Computed values

r2SCAN+rVV10 run on NaAg2SbS4 (P3221) finished: ρ_calc = 4.13 g/cm3, ΔE vs. competing phases = 67 meV per atom, cohesive energy E_c = 3.20 eV atom⁻¹
r2SCAN run on Al6Cu5 (Immm, No. 71) finished: ρ_calc = 5.31 g/cm3, ΔE vs. competing phases = 49 meV per atom, cohesive energy E_c = 3.91 eV atom⁻¹, Fermi-level density of states = 0.23 per eV per atom